Crystal  System  Theory  Remark  Result
freestanding (001)-oriented Hf0.5Zr0.5O2 thin film 6 cation layers thick, cut from the ferroelectric orthorhombic Pca2_1 phase  polar axis c, Hf and Zr in alternate planes, with 1 × (O added as a peroxide) on each face per 26 Å² cell, faces named by its polarization as cut  r²SCAN+rVV10  not checked against measurements; the film left that phase as it relaxed, and what it became depends on the search  mean cation Bader charge in cation layer 1 (counted from the polarization's positive face) 2.62 e; mean cation Bader charge in cation layer 2 (counted from the polarization's positive face) 2.66 e; mean cation Bader charge in cation layer 3 (counted from the polarization's positive face) 2.66 e; mean cation Bader charge in cation layer 4 (counted from the polarization's positive face) 2.66 e; mean cation Bader charge in cation layer 5 (counted from the polarization's positive face) 2.66 e; mean cation Bader charge in cation layer 6 (counted from the polarization's positive face) 2.62 e
freestanding HfO2 membrane with (-111) faces and 5 cation layers, derived from the monoclinic P21/c polymorph  with 1 adsorbed HF per face in a 44 Å² surface unit cell  r²SCAN+rVV10  not checked against measurements; sensitive to the arrangement of H  mean cation Bader charge in cation layer 1 (counted from the face with the higher vacuum level) 2.66 e; mean cation Bader charge in cation layer 2 (counted from the face with the higher vacuum level) 2.66 e; mean cation Bader charge in cation layer 3 (counted from the face with the higher vacuum level) 2.65 e; mean cation Bader charge in cation layer 4 (counted from the face with the higher vacuum level) 2.66 e; mean cation Bader charge in cation layer 5 (counted from the face with the higher vacuum level) 2.66 e
a free-standing (101) film of 6 cation layers cut from rutile (P42/mnm) GeO2  2×1 cell, with 5 H2O taken up on each face per 46 Å² cell  r²SCAN+rVV10  not checked against measurements  mean cation Bader charge in cation layer 1 (counted from the surface, mean of both faces) 2.59 e; mean cation Bader charge in cation layer 2 (counted from the surface, mean of both faces) 2.59 e; mean cation Bader charge in cation layer 3 (counted from the surface, mean of both faces) 2.59 e
freestanding (110)-oriented cubic fluorite CeO2 (Fm-3m) film 8 cation layers thick  clean slab  r²SCAN+rVV10  not checked against measurements  mean cation Bader charge in cation layer 1 (counted from the surface, mean of both faces) 2.31 e; mean cation Bader charge in cation layer 2 (counted from the surface, mean of both faces) 2.38 e; mean cation Bader charge in cation layer 3 (counted from the surface, mean of both faces) 2.38 e; mean cation Bader charge in cation layer 4 (counted from the surface, mean of both faces) 2.38 e
freestanding (111)-oriented ZrO2 thin film 5 cation layers thick, cut from the ferroelectric orthorhombic Pca2_1 phase  polar c axis, 4 O adsorbed as peroxide per 46 Å² cell on each surface  r²SCAN+rVV10  not checked against measurements  mean cation Bader charge in cation layer 1 (counted from the polarization's positive face) 2.64 e; mean cation Bader charge in cation layer 2 (counted from the polarization's positive face) 2.68 e; mean cation Bader charge in cation layer 3 (counted from the polarization's positive face) 2.69 e; mean cation Bader charge in cation layer 4 (counted from the polarization's positive face) 2.68 e; mean cation Bader charge in cation layer 5 (counted from the polarization's positive face) 2.64 e
unsupported 9-cation-layer slab model of the rutile (P42/mnm) TiO2 (001) surface  clean slab  r²SCAN+rVV10  not checked against measurements  mean cation Bader charge in cation layer 1 (counted from the surface, mean of both faces) 2.22 e; mean cation Bader charge in cation layer 2 (counted from the surface, mean of both faces) 2.34 e; mean cation Bader charge in cation layer 3 (counted from the surface, mean of both faces) 2.33 e; mean cation Bader charge in cation layer 4 (counted from the surface, mean of both faces) 2.35 e; mean cation Bader charge in cation layer 5 (counted from the surface, mean of both faces) 2.36 e
free-standing (001) nanosheet of β-Ga2O3 (C2/m) containing 6 layers of cations  indexed with a = 12.2 Å, b = 3.0 Å, c = 5.8 Å, (2×1) slab, each surface with 2 adsorbed HCl per 37 Å²  r²SCAN+rVV10  not checked against measurements  mean cation Bader charge in cation layer 1 (counted from the surface, mean of both faces) 1.92 e; mean cation Bader charge in cation layer 2 (counted from the surface, mean of both faces) 1.96 e; mean cation Bader charge in cation layer 3 (counted from the surface, mean of both faces) 1.96 e
a free-standing (100) film of 6 cation layers cut from body-centred tetragonal (P42/mnm) GaN  indexed on a 5.5 × 5.5 × 3.2 Å cell, 2×1 cell, with 2 HF taken up on each face per 35 Å² cell  r²SCAN+rVV10  not checked against measurements  mean cation Bader charge in cation layer 1 (counted from the surface, mean of both faces) 1.70 e; mean cation Bader charge in cation layer 2 (counted from the surface, mean of both faces) 1.63 e; mean cation Bader charge in cation layer 3 (counted from the surface, mean of both faces) 1.63 e
a free-standing (110) film of 14 cation layers cut from zinc blende (F-43m) ZnO  indexed on a 4.5 × 4.5 × 4.5 Å cell, bare  r²SCAN+rVV10  not checked against measurements  mean cation Bader charge in cation layer 1 (counted from the surface, mean of both faces) 1.22 e; mean cation Bader charge in cation layer 2 (counted from the surface, mean of both faces) 1.25 e; mean cation Bader charge in cation layer 3 (counted from the surface, mean of both faces) 1.25 e; mean cation Bader charge in cation layer 4 (counted from the surface, mean of both faces) 1.26 e; mean cation Bader charge in cation layer 5 (counted from the surface, mean of both faces) 1.26 e; mean cation Bader charge in cation layer 6 (counted from the surface, mean of both faces) 1.26 e
free-standing α-Al2O3(0001) slab (corundum, R-3c) with 8 cation layers  H2O adsorbed on both surfaces at 1 per 20 Å² each, indexed to lattice parameters 4.8, 4.8 and 13.0 Å  r²SCAN+rVV10  not checked against measurements  mean cation Bader charge in cation layer 1 (counted from the surface, mean of both faces) 2.50 e; mean cation Bader charge in cation layer 2 (counted from the surface, mean of both faces) 2.52 e; mean cation Bader charge in cation layer 3 (counted from the surface, mean of both faces) 2.52 e; mean cation Bader charge in cation layer 4 (counted from the surface, mean of both faces) 2.52 e